DFT results

| crystal | system | functional | net unpaired spin on all aluminum atoms combined [electrons] | net unpaired spin on all beryllium atoms combined [electrons] | net unpaired spin on all lithium atoms combined [electrons] | net unpaired spin on all nitrogen atoms combined [electrons] |
|---|---|---|---|---|---|---|
| 2H-AlN | Be–Li complex (Be(Al)–Li(Al)), -1 charge state, S = 1, near-C1 symmetry | HSE06 | 0.01 | -0.01 | 0.07 | 1.93 |